DFT results

According to DFT (PBE), a (100) film of KAlF4 (about 7 Å thick (on the ordered crystal's own axes), with Cl for the outermost F) has a calculated minimum direct energy gap of 5.113 eV. At the hybrid DFT (HSE06) level, zincblende hafnium carbide [F-43m] shows a calculated minimum direct energy gap of 1.017 eV.